Simulation summary

AlGa₃P₂As₂ (Pm, monoclinic), under biaxial strain of +1.6% in the (001) plane
functional: HSE06@PBE
calculated lowest direct band-gap energy E_dir: 1.671 eV

NbTaLiRbO₆ (R3m, rhombohedral)
functional: DFT (PBE)
electron effective mass: 0.80 m0

HfZrN2 (P4/mmm), +2% uniaxial strain along [100], other dimensions held
functional: DFT (PBEsol)
average DOS within approximately ±0.2 eV of the Fermi level: 0.311 states/eV per atom
mean Fermi speed: 10.03 10⁵ m/s
strain energy: 6.492 meV atom⁻¹
axial stress under uniaxial loading (tensile positive): 9.045 GPa

Ru₄Ge₃C (R3, rhombohedral)
functional: AM05
remark: doubtful: it includes the strain energy of another functional's geometry
E_form: 0.05 eV/atom